First-principles data

r²SCAN+rVV10 + spin-orbit coupling run on S on Sn's site in free-standing monolayer SnS (puckered) (remark: the same atoms are lower as another defect; one charge is never the lowest in HSE06 (negative U); an unsure charge correction; such values missed their lab check) finished: transition level above valence band (-1/-2) = 0.79 eV, transition level below conduction band (-1/-2) = 0.99 eV, transition level relative to the vacuum level (-1/-2) = -4.17 eV
HSE06 ΔSCF on r²SCAN+rVV10 geometries run on pristine AlN(10-10), N atom (bonded to 2 C and Si) of intact adsorbed SiH(NMe2)3, at a coverage of 1.08/nm² (remark: its lab check passed, but had no case like this; at best metastable, as a reacted form is lower) finished: core-level N 1s binding energy (from the vacuum level of the adsorbate-free surface, calibrated to one measured line) = 405.18 eV, core-level N 1s binding-energy shift (relative to the substrate's own line) = 4.06 eV
PBEsol run on Zn at the (10-12)[1-210] symmetric tilt grain boundary in hcp Ru, one solute atom per 0.69 nm² (remark: the same calculation in r2SCAN missed its lab check) finished: segregation energy from a substitutional site in bulk Ru (negative if bound) (most stable site) = -0.59 eV
a collision-limit estimate on PBE0-D3(BJ) run on the gas-phase reaction MoPhCl5 → MoCl5 + Ph (remark: not checked against measurements) finished: log10 of an upper bound on the high-pressure rate constant in s⁻¹ (200 °C) = 10.9, log10 of an upper bound on the high-pressure rate constant in s⁻¹ (300 °C) = 12.3
PBEsol run on Al0.67Sc0.33N (wurtzite), In content 12.5% of cation sites, unstressed, one Al26Sc16In6N48 SQS, uniform polarity inversion across the flat-layer hexagonal state (remark: not checked against measurements) finished: switching barrier = 83.0 meV per formula unit, energy of the reversed state relative to the start, with the dopants left in place = 6.0 meV per formula unit, spontaneous polarization (half the charge switched along c) = 108.6 μC/cm²
HSE06 on r²SCAN geometries run on amorphous Ga-Zn-O with Ga:Zn = 1:2, Ga atom (neighbours O at 1.84, 1.85, 1.88 and 1.95 Å; nearest metal Zn at 2.81 Å; 2.1 Å from the defect) at an O vacancy holding one H (charge 0; as H on metal; the missing O was bonded to 3 Ga; nearest metals Ga at 1.7 Å, Ga at 1.9 Å, Ga at 2.1 Å, Zn at 2.6 Å and Zn at 3.4 Å) (remark: not checked against measurements; a learned potential made the glass; it may ionize in a larger cell; this method's Ga and In couplings were 30 to 70% too small in two measured radicals; the isotropic part lacks core polarization; this form is never the stable one in HSE06) finished: isotropic ⁶⁹Ga hyperfine coupling = 200 MHz, principal ⁶⁹Ga hyperfine value (smallest in size) = 184 MHz, principal ⁶⁹Ga hyperfine value (middle in size) = 185 MHz, principal ⁶⁹Ga hyperfine value (largest in size) = 230 MHz
HSE06 run on quartz (silicon(IV) oxide) in P3_221, pair made of C at the O position and Sn at the Si position (C_O–Sn_Si), charge +1, spin 1/2, about C1 symmetry, nucleus: O with 1 Si at 1.61 Å and 1 Sn at 1.97 Å, 2.83 Å from the atom with the most spin (remark: this charge is never the stable one) finished: principal ¹⁷O hyperfine value (smallest in size) = -9.50 MHz, principal ¹⁷O hyperfine value (middle in size) = -9.68 MHz, principal ¹⁷O hyperfine value (largest in size) = -11.3 MHz, core-polarization part of the isotropic ¹⁷O hyperfine coupling = -0.03 MHz
HSE06 on r²SCAN+rVV10 geometries run on (110) boundary between ferroelectric domains with polarizations 180° apart in tetragonal KNbO3, in-plane strain η_1 = η_2 = -3% (Voigt), polar axis along 3 (remark: not checked against measurements; the path didn't fully converge; may not be converged with the cell's length) finished: barrier for the whole wall to move one step = 256.6 mJ/m²